Computed values

Formula; Theory; Result
rhombohedral BaGeF6(11-20) grown on cubic Cs2SnCl6(111); r2SCAN+rVV10; "work of separation 0.291 J/m²; shortest distance across 2.91 Å; interface dipole 0.658 eV"
monoclinic AlNbO4(20-1) with a cubic GaP(110) overlayer, coincidence cell 2; r2SCAN+rVV10 with HSE06 band edges; "valence offset (film less substrate) 1.57 eV; conduction offset (film less substrate) -1.33 eV"
interface of BiGaO3 with NaSbO3, strained to LSAT (001); a dielectric-dependent hybrid with spin–orbit coupling; "hole barrier from the first layer into the second 1.78 eV; calculated first layer's gap 3.34 eV; calculated second layer's gap 3.63 eV"
I41/amd Mo2N(001) on P21/m HfTe3(001); r2SCAN+rVV10; "work of separation 1.61 J/m²; shortest distance across 2.80 Å; contact potential -1.09 eV"